Simulation summary

reaction Ir(cod)(Cp)* → Ir(cyclo[CCHCHCHCH])(cod)* + H* on Ir(211) precovered with 1.6 (Cp) per nm², 1.82 nm² cell, cod: 1,5-cyclooctadiene
functional: rev-vdW-DF2
remark: the barrier may be far too high, as the path may not begin at the reactant's lowest pose
C-H distance in the transition state (breaking bond): 1.46 Å
magnitude of the transition state's imaginary frequency (rigid slab): 737 cm-1
net Bader charge on the adsorbate in the transition state: -0.32 e
zero-point correction to the forward barrier: -0.25 eV

reaction Rh(acac)(cod)* → Rh(CH3C(O)CHC(CH2)O)(cod)* + H* on Rh(111) precovered with 23.5 B per nm², 1.57 nm² cell, acac: acetylacetonate, cod: 1,5-cyclooctadiene
functional: rev-vdW-DF2
remark: the layer has a lower arrangement that the search missed; the surface itself rearranges; the search may have missed a lower arrangement of the layer
C-H distance in the transition state (breaking bond): 1.81 Å
magnitude of the transition state's imaginary frequency (rigid slab): 412 cm-1
net Bader charge on the adsorbate in the transition state: -1.05 e
zero-point correction to the forward barrier: -0.15 eV

surface reaction HCOOH* → COOH* + H* over Ru(0001) in the presence of 2.5 adsorbed acac groups per nm², 1.59 nm² cell, acac: acetylacetonate
functional: rev-vdW-DF2
remark: the saddle is mainly another motion than the bond's breaking
C-H distance in the transition state (breaking bond): 1.30 Å
magnitude of the transition state's imaginary frequency (rigid slab): 37 cm-1
net Bader charge on the adsorbate in the transition state: -0.45 e
zero-point correction to the forward barrier: -0.10 eV